Crystal	Symmetry	System	Theory	Remark	Result
MgO	-	Ga_{Mg}–H_{i} pair, charge +1, spin 1/2, about C4v symmetry	DD-PBE0 on HSE06 geometries	this charge is never the stable one	combined contribution of all gallium atoms to the net spin magnetisation 0.21 electrons; combined contribution of all hydrogen atoms to the net spin magnetisation 0.27 electrons; combined contribution of all magnesium atoms to the net spin magnetisation 0.03 electrons; combined contribution of all oxygen atoms to the net spin magnetisation 0.49 electrons
α-phase Ga2O3 (space group R-3c) with 3.12% of the Ga atoms replaced by Sn (1.3×10²¹ cm⁻³)	-	periodic array of neutral dopants, at the undoped r2SCAN lattice, no spin-orbit coupling	TASK on r2SCAN geometries	not checked against measurements	Fermi-surface band velocity as a fraction of the undoped band's, corrected for folding by the dopant superlattice 0.97; unfolded-band spectral weight at kF 87 %; Sn band character at EF 9.4 %; band weight on replaced host atom (undoped, at FS) 1.7 %
elementary step N2O* → N2* + O* on PF3-covered Ru(0001) with 2.9 preadsorbed PF3 per nm²	-	1.02 nm² cell	harmonic transition-state theory on optB88-vdW//rev-vdW-DF2	the same calculation in rev-vdW-DF2 missed its lab check on clean surfaces' barriers	base-10 logarithm of the forward reaction rate constant in s⁻¹ at 200 °C 11.6; base-10 logarithm of the forward reaction rate constant in s⁻¹ at 300 °C 11.8; base-10 logarithm of the forward reaction rate constant in s⁻¹ at 400 °C 12.0; log10(k_rev/s⁻¹) at 300 °C, per site at unit coverages -15.2; log10 γ (reaction probability per gas-phase collision with the surface, no blocking by the layer, 300 °C) 0.0
monoclinic HfO2	P2_1/c, no. 14	F_{O}–Ti_{Hf} pair, charge 0, spin 1/2, on the O site with 3 Hf at a mean 2.08 Å, about C1 symmetry, nucleus: F with 2 Hf at 2.12 to 2.24 Å and 1 Ti at 2.21 Å, part of the defect, 2.21 Å from the atom with the most spin	r2SCAN on HSE06 geometries	in a test radical the isotropic part was over 25% off the all-electron value	¹⁹F isotropic hyperfine interaction A_iso 14.7 MHz; ¹⁹F dipolar hyperfine coupling T (A∥ = A_iso + 2T) 12.8 MHz
2H-MoTe2	P6_3/mmc, no. 194	Pt_{Mo} defect, with the pure elements as reservoirs	rev-vdW-DF2 with HSE06 band edges	not checked against measurements	midgap formation energy 2.02 eV; favored charge state for the Fermi level at the gap center 0.00 e
α-quartz SiO2	P3_221, no. 154	Hf_{Si}–S_{O} pair, charge +3, spin 1/2, about C1 symmetry, nucleus: O with 2 Si at 1.59 to 1.64 Å, 3.01 Å from the atom with the most spin	PBEsol on HSE06 geometries	-	isotropic ¹⁷O hyperfine constant A_iso -6.27 MHz; electron–nuclear dipolar coupling constant T for ¹⁷O (A∥ = A_iso + 2T) -2.37 MHz; eQV_zz/h at the ¹⁷O nucleus -5.57 MHz; Voronoi spin population of the atom 0.015 electrons
acid-promoted Si-C bond cleavage of Si(OH)3-C2H5 by H3O⁺ in aqueous solution, a cluster model for as-deposited and plasma-treated low-k dielectrics	-	3 further explicit waters, etchant at 1 mol/L, dissociative path	r2SCAN-D4/SMD//B3LYP-D4	this method missed its lab check; no saddle was found, so a constrained structure stands in for it; probably too high, as the hydronium must stay beside the bond	Gibbs energy at 25 °C of the second transition state, where the silicon–oxygen bond forms, referenced to infinitely separated reactants 132.6 kJ/mol
GaAs	-	Ga_{As}–Si_{As} pair, charge -1, Cs symmetry, local vibrational mode: the highest of 3	r²SCAN	the structure may be metastable in r2SCAN; a nearby empty level may soften the modes too much	²⁸Si→³⁰Si isotope shift of the harmonic frequency for the defect's Si atom -10.4 cm^-1
P63mc phase of GaN incorporating 1.2×10²¹ Cl atoms per cm³ in place of 2.78% of its N atoms	-	periodic array of neutral dopants, at the undoped r2SCAN lattice, no spin-orbit coupling	HSE06 on r2SCAN geometries	not checked against measurements	host-core-aligned shift of the valence band maximum (VBM) with doping -0.096 eV; unfolded spectral weight of the valence band maximum 94 %; chlorine character of the valence band edge 0.4 %; conduction-band shift ΔEc relative to the undoped crystal, aligned at the host cores -0.309 eV; band-unfolding weight of the CBM state 97 %; Cl-projected weight of the conduction-band edge 0.8 %
monolayer MoS2 with 1.4 H per nm² added	-	recoil ejection of H from the surface, kick along the outward normal to the H atom, which has 1 H-S bond to the surface and is outermost, 1.40 nm² cell at 0 K	HSE06 on r2SCAN geometries	not checked against measurements	vertical dissociation energy for removing a neutral hydrogen atom at fixed geometry 1.09 eV
HfAl2O5 glass	-	reaction Hf-O + NH3 → Hf-NH2 + H-O of one molecule with one Hf-O bond, at one 1.95 Å bond picked for a low transition state, with the attacked Hf bonded to 6 O, and the leaving O to 1 Al and 1 Hf at an angle of 161° to the bond, at the transition state	r2SCAN+rVV10	a learned potential made the glass; other bonds change too; the attacked bond doesn't fully break	Bader effective charge of the Hf being attacked 2.60 e; net Bader charge on the departing O -1.42 e; Bader charge on the N atom of the molecule -1.58 e; transferred-H Bader charge 0.56 e
Mo growth on Mo(110) by thermal ALD, half-cycle A: Mo(C6H6)2, half-cycle B: HCOOH	-	doses: 10 Pa for 2 s then 100 Pa for 10 s, with 5 s purges	a mean-field microkinetic model on RPBE//rev-vdW-DF2 (worse than guessing on published processes)	this model missed its lab check; the model has no sink for the precursor's carbon, so any that stays limits growth; saturation is unsure, as dense layers rebuild the surface; self-limited growth, with solid Mo4O11 favoured; the precursor alone deposits more if its residues can form a compound; growth that counts as self-limited may still rise with the dose	net Mo GPC at 300 °C 29 atoms/nm²